First-principles data

Formula; Symmetry; Theory; Remark; Top optical phonon [cm⁻¹]
PtBa4P; C2/c, monoclinic; PET-OMAD-S (machine-learned potential); without LO-TO splitting; 205
CuGeAsSe; R3m, rhombohedral; PBEsol; without LO-TO splitting; 279